Computed values

Formula; Space group; Case; Theory; Calculated band gap E_g [eV]; observed
zinc-blende ZnS; F-43m; -1% biaxial strain parallel to (110); GW (G₀W₀@HSE06); 3.91; unstrained ZnS (zincblende, F-43m): band gap = 3.54 eV (300 K, direct)